With optB88-vdW, we obtain for the (110) surface of Ir₄Ru in #87 (8.5 Å film) (remark: doubtful: it includes the strain energy of another functional's geometry) a specific surface energy of 3.45 J m⁻².
With PBEsol, we obtain for the (101̄0) surface of CoIrTa in #194 (14.6 Å film) a specific surface energy of 2.83 J m⁻².
Calculations on the (010) surface of SnNiAuIn in #12 (8.3 Å film) with vdW-DF-cx (remark: doubtful: it includes the strain energy of another functional's geometry) yield a specific surface energy of 1.28 J m⁻².
Calculations on the (100) surface of SnCdNaKS₄ in #82 (7.0 Å film) with r2SCAN yield a specific surface energy of 0.32 J m⁻².
With r2SCAN, we obtain for the (100) surface of CuAl2-type iron digermanide (8.7 Å film) a specific surface energy of 1.30 J m⁻².
Calculations on the (101̄0) surface of AlCu₂Hf in #194 (10.8 Å film) with BEEF-vdW (remark: doubtful: it includes the strain energy of another functional's geometry) yield a specific surface energy of 2.25 J m⁻².
With r2SCAN+SOC, we obtain for the (010) surface of Rh₆Zr₅Sc in #65 (13.8 Å film) (remark: doubtful: it includes the strain energy of another functional's geometry) a specific surface energy of 1.51 J m⁻².
Calculations on the (111) surface of Sn₂Cu in #225 (7.4 Å film) with r2SCAN+SOC yield a specific surface energy of 0.41 J m⁻².
Calculations on the (112̄0) surface of PtSrTeO₆ in #149 (5.2 Å film) with PBEsol yield a specific surface energy of 1.30 J m⁻².
With rev-vdW-DF2, we obtain for the (0001) surface of InRuMg₂ in #194 (16.7 Å film) (remark: doubtful: it includes the strain energy of another functional's geometry) a specific surface energy of 1.06 J m⁻².
With r2SCAN, we obtain for the (100) surface of IrSrGe₃ in #107 (8.9 Å film) a specific surface energy of 0.93 J m⁻².
With r2SCAN, we obtain for the (110) surface of ZnHgTe₂ in #122 (11.1 Å film) a specific surface energy of 0.23 J m⁻².
With r2SCAN, we obtain for the (11-20) surface of PtBi2Se in R-3m (4.0 Å film) a specific surface energy of 0.32 J m⁻².
With r2SCAN+SOC, we obtain for the (100) surface of Sc3CAs in Cmcm (3.5 Å film) (remark: doubtful: it includes the strain energy of another functional's geometry) a specific surface energy of 1.37 J m⁻².
With PBEsol, we obtain for the (001) surface of Pd₂MgAs in #63 (7.2 Å film) a specific surface energy of 1.48 J m⁻².
With r2SCAN, we obtain for the (110) surface of CuSc₂Y in #63 (8.5 Å film) a specific surface energy of 1.44 J m⁻².
With LAK, we obtain for the (110) surface of BaAu2Si in I41/amd (5.6 Å film) (remark: doubtful: it includes the strain energy of another functional's geometry) a specific surface energy of 0.52 J m⁻².
With SG4, we obtain for the (100) surface of K2NiF4-type calcium orthosilicate (7.1 Å film) a specific surface energy of 1.17 J m⁻².
Calculations on the (112̄0) surface of Ga₂Pd₂ScY in #164 (4.4 Å film) with r2SCAN yield a specific surface energy of 1.50 J m⁻².
Calculations on the (100) surface of Ba2ThS6 in P42/nmc (8.2 Å film) with HISS (remark: doubtful: it includes the strain energy of another functional's geometry) yield a specific surface energy of 0.52 J m⁻².
With PBEsol, we obtain for the (110) surface of RuWTaTi in #99 (17.7 Å film) a specific surface energy of 3.03 J m⁻².
With PET-MAD-S 1.6 (machine-learned potential), we obtain for the (101) surface of In₃La₅ in #140 (11.0 Å film) a specific surface energy of 0.84 J m⁻².
With LDA, we obtain for the (100) surface of AlZnNi₄ in #12 (15.3 Å film) (remark: doubtful: it includes the strain energy of another functional's geometry) a specific surface energy of 2.65 J m⁻².
Calculations on the (100) surface of rubidium copper trichloride (RbCuCl₃) in #139 (13.6 Å film) with r2SCAN yield a specific surface energy of 0.20 J m⁻².